Task: estimate the detailed balance with unit sticking on optB88-vdW//rev-vdW-DF2 result for SiO bound to the silicon-terminated (10-11) face of hexagonal-phase MoSi2 (remark: the same calculation in rev-vdW-DF2 missed its lab check on binding energies).
Answer: log10 k_des (s⁻¹) at 200 °C -10.7, log10 k_des (s⁻¹) at 300 °C -5.9 and log10 k_des (s⁻¹) at 400 °C -2.6

Q: What does detailed balance with unit sticking on rev-vdW-DF2 give for cyclo[C(CH2CH3)CH2CH2CH2CH] adsorbed on Rh(211) (remark: this method missed its lab check on binding energies)?
A: The log10 k_des (s⁻¹) at 200 °C is -3.8, the log10 k_des (s⁻¹) at 300 °C is 0.0 and the log10 k_des (s⁻¹) at 400 °C is 2.6.